r2SCAN+rVV10 gives Zn2(BO3)(OH)·H2O (#1) an effective mass of holes at 12° to the a-axis of 1.1 m0, a m_h* (12° from b*) of 2.0 m0 and an effective mass of holes at 4° to the ab-plane normal of 16 m0.
r2SCAN+rVV10 predicts that Na2ZrI6 (#148) has an ab-plane hole mass of 1.9 m0 and a hole effective mass along the c axis of 0.39 m0.
r2SCAN+U gives FrCrF6 (#12) a hole effective mass along the c axis of 8.2 m0.
r²SCAN gives LaB2O4F (#61) a m_h* along b of 2.7 m0, a hole effective mass along the c axis of 3.2 m0 and a hole effective mass along [100] of 17 m0.
r2SCAN+rVV10 gives KNpS2 (R-3m) an ab-plane hole mass of 0.71 m0 and a hole effective mass along the c axis of 7.6 m0.
r²SCAN predicts that Mg2AlO2(BO3) (#55) has a m_h* along b of 0.83 m0, a hole effective mass along [100] of 4.1 m0 and a hole effective mass along the c axis of 4.9 m0.
r²SCAN gives Sr3(SeO3)2Cl2 (#5) a hole effective mass along the c axis of 1.6 m0.
r2SCAN+rVV10 predicts that CeBr4 (#13) has a m_h* along b of 1.6 m0, a hole effective mass m_h* at 2° to the [101] axis of 1.8 m0 and a m*_h (∥ [10−1]) of 31 m0.
r²SCAN gives Li8NpO6 (R-3) an ab-plane hole mass of 34 m0 and a hole effective mass along the c axis of 48 m0.
r²SCAN predicts that Zn2InRuO6 (#15) has a hole effective mass at 3° from the c axis of 2.3 m0, a m_h at 3° to the (100) plane normal of 4.6 m0 and a m_h* along b of 21 m0.
r²SCAN gives SrPtSeO6 (P312) an ab-plane hole mass of 9.6 m0 and a hole effective mass along the c axis of 5.1 m0.
r²SCAN gives GdC6N9 (Cmcm) a hole effective mass along [100] of 4.7 m0, a hole effective mass along the c axis of 5.2 m0 and a m_h* along b of 25 m0.
r2SCAN+rVV10 gives TaTe2Cl6 (#2) an effective mass of holes at 3° to the a-axis of 0.47 m0 and an effective hole mass along a direction 3 degrees from the crystallographic b axis of 9.4 m0.
r2SCAN+rVV10 predicts that RaLa2MnS5 (#140) has an ab-plane hole mass of 3.2 m0 and a hole effective mass along the c axis of 1.6 m0.
r²SCAN predicts that Be3(PO4)2 (#15) has a hole effective mass m_h* at 2° to the [10−1] axis of 3.9 m0, a m_h* along b of 14 m0 and a m_h at 24° to the (100) plane normal of 15 m0.
r2SCAN+U+rVV10 predicts that C6H12CaMnO12 (#15) has a hole effective mass m_h* at 8° to the [101] axis of 9.4 m0.